Ag3PSe4 (P-43m), on the lattice of Ag3PS4 | GGA-PBEsol | density of electronic states g(E) within roughly 0.2 eV on either side of the Fermi level: 0.147 states/eV per atom
Ti₃NbC₂N₂ (R3m), -3% uniaxial deformation along [112̄0] | HSE | density of electronic states g(E) within roughly 0.2 eV on either side of the Fermi level: 0.283 states/eV per atom | E(ε) − E(0): 14.54 meV/atom | applied uniaxial stress (σ > 0 for tension): -15.86 GPa
In₃GaAs₃P (P4/mmm), (001) biaxial strain, ε_∥ = +2.4%, ε_⊥ = 0 | HSE | density of electronic states g(E) within roughly 0.2 eV on either side of the Fermi level: 0.453 states/eV per atom
InGaAs₂ (R3̄m), (112̄0) biaxial strain, ε_∥ = +1.5%, ε_⊥ = 0 | r²SCAN | density of electronic states g(E) within roughly 0.2 eV on either side of the Fermi level: 0.550 states/eV per atom | Fermi velocity averaged over the Fermi surface: 7.431 10⁵ m/s | E(ε) − E(0): 4.616 meV/atom | ⟨σ_∥⟩ (tension positive): 2.342 GPa
CaYSe₂ (P4/mmm) | r²SCAN | density of electronic states g(E) within roughly 0.2 eV on either side of the Fermi level: 0.310 states/eV per atom | Fermi velocity averaged over the Fermi surface: 7.697 10⁵ m/s | polycrystalline shear modulus in the Voigt-Reuss-Hill approximation: 43.13 GPa | E_VRH: 106.9 GPa | energy per atom referenced to the R3̄m structure: 3.95 meV/atom | ν (Hill average): 0.239
Nb5Ir (Cmmm), at 4 GPa | GGA-PBEsol | density of electronic states g(E) within roughly 0.2 eV on either side of the Fermi level: 0.581 states/eV per atom
La₂PdAs₂ (P6₃/mmc) | GGA-PBEsol | density of electronic states g(E) within roughly 0.2 eV on either side of the Fermi level: 0.233 states/eV per atom
In3GeN (Pm-3m), at 12 GPa | rev-vdW-DF2 | density of electronic states g(E) within roughly 0.2 eV on either side of the Fermi level: 0.205 states/eV per atom
In₃Te₂ (R3̄m) | DFT-LDA | density of electronic states g(E) within roughly 0.2 eV on either side of the Fermi level: 0.356 states/eV per atom
HfZr₃Sn₂As₂ (P3m1) | optB86b-vdW | density of electronic states g(E) within roughly 0.2 eV on either side of the Fermi level: 0.682 states/eV per atom
FeCo₃B₄ (Pm), -2.25% [010] uniaxial strain, lateral dimensions fixed | GGA-PBEsol | density of electronic states g(E) within roughly 0.2 eV on either side of the Fermi level: 0.529 states/eV per atom | spin polarization around the Fermi energy: -40.47 % | largest atomic spin magnetic moment: 0.812 μB | E(ε) − E(0): 6.229 meV/atom | applied uniaxial stress (σ > 0 for tension): -12.06 GPa
MnCoSi (P6̄2m) | HSE | density of electronic states g(E) within roughly 0.2 eV on either side of the Fermi level: 0.252 states/eV per atom | spin polarization around the Fermi energy: -47.71 % | largest atomic spin magnetic moment: 3.637 μB [expt.: MnCoSi (TiNiSi type, Pnma): ordered moment = 2.6 μB (for Mn)]
Hf₃Nb₃Ir₂ (Pmm2) | r²SCAN-L | density of electronic states g(E) within roughly 0.2 eV on either side of the Fermi level: 0.869 states/eV per atom
W₂B (I4/mcm) | r²SCAN | density of electronic states g(E) within roughly 0.2 eV on either side of the Fermi level: 0.535 states/eV per atom
K₂TaBr₆ (Fm3̄m), (001) biaxial strain, ε_∥ = +1.5%, ε_⊥ = 0 | r²SCAN | density of electronic states g(E) within roughly 0.2 eV on either side of the Fermi level: 1.022 states/eV per atom | E(ε) − E(0): 1.336 meV/atom | ⟨σ_∥⟩ (tension positive): 0.449 GPa
Zr₃AlO (Cmcm), (001)-plane biaxial strain: +1% | DFT-LDA | density of electronic states g(E) within roughly 0.2 eV on either side of the Fermi level: 0.586 states/eV per atom
CuZnGa₂ (Cmcm), (010)-plane biaxial strain: -1% | MS0 | density of electronic states g(E) within roughly 0.2 eV on either side of the Fermi level: 0.235 states/eV per atom
Zn2InSb2 (I4/mmm), +2.4% biaxial strain in the (110) plane, other dimensions held | r²SCAN | density of electronic states g(E) within roughly 0.2 eV on either side of the Fermi level: 0.289 states/eV per atom | E(ε) − E(0): 5.119 meV/atom | ⟨σ_∥⟩ (tension positive): 1.338 GPa
In₂AsSb (P4/nmm), starting from the P4/nmm structure | TPSS (remark: doubtful) | density of electronic states g(E) within roughly 0.2 eV on either side of the Fermi level: 0.342 states/eV per atom
LaAuGa₆ (P4/mmm), (001)-plane biaxial strain: +1.5% | r²SCAN | density of electronic states g(E) within roughly 0.2 eV on either side of the Fermi level: 0.254 states/eV per atom | E(ε) − E(0): 3.873 meV/atom | ⟨σ_∥⟩ (tension positive): 1.969 GPa
Pb4CuSe2Te3 (I4mm) | r²SCAN+rVV10 | density of electronic states g(E) within roughly 0.2 eV on either side of the Fermi level: 0.459 states/eV per atom
Ni₃InSnS₂ (R3̄m) | r²SCAN+SOC | density of electronic states g(E) within roughly 0.2 eV on either side of the Fermi level: 0.445 states/eV per atom
Mo2Mn (I4/mmm), on the lattice of Nb2Mn | GGA-PBEsol | density of electronic states g(E) within roughly 0.2 eV on either side of the Fermi level: 1.337 states/eV per atom | Fermi velocity averaged over the Fermi surface: 3.067 10⁵ m/s | spin polarization around the Fermi energy: 52.22 % | largest atomic spin magnetic moment: 1.843 μB
TiNiSi2 (Cmcm) | optB86b-vdW | density of electronic states g(E) within roughly 0.2 eV on either side of the Fermi level: 0.296 states/eV per atom
beta-Nb₂C, -3% uniaxial deformation along [112̄0] | r²SCAN | density of electronic states g(E) within roughly 0.2 eV on either side of the Fermi level: 0.415 states/eV per atom | E(ε) − E(0): 12.89 meV/atom | applied uniaxial stress (σ > 0 for tension): -9.460 GPa
CoGaGe (P4/nmm), (001)-plane biaxial strain: -1.2% | rSCAN | density of electronic states g(E) within roughly 0.2 eV on either side of the Fermi level: 0.311 states/eV per atom | spin polarization around the Fermi energy: 21.79 % | largest atomic spin magnetic moment: 0.650 μB
BaVBr₆ (R3̄) | GGA-PBEsol | density of electronic states g(E) within roughly 0.2 eV on either side of the Fermi level: 0.676 states/eV per atom | spin polarization around the Fermi energy: 100 % | largest atomic spin magnetic moment: 1.138 μB
LaLu₅IrS₂ (Amm2) | HSE | density of electronic states g(E) within roughly 0.2 eV on either side of the Fermi level: 0.697 states/eV per atom
VMo4Sn (Cmmm), at 3 GPa | GGA-PBEsol | density of electronic states g(E) within roughly 0.2 eV on either side of the Fermi level: 0.994 states/eV per atom
Mn₂Hg₃Se₂Te₃ (C2/m) | GGA-PBEsol | density of electronic states g(E) within roughly 0.2 eV on either side of the Fermi level: 0.443 states/eV per atom | spin polarization around the Fermi energy: -11.54 % | largest atomic spin magnetic moment: 2.862 μB
Mn₇Ni (Im3̄m) | GGA-PBEsol | density of electronic states g(E) within roughly 0.2 eV on either side of the Fermi level: 1.858 states/eV per atom | spin polarization around the Fermi energy: 35.44 % | largest atomic spin magnetic moment: 0.874 μB
Hf₅Al (P6̄2m) | GGA-PBEsol | density of electronic states g(E) within roughly 0.2 eV on either side of the Fermi level: 0.668 states/eV per atom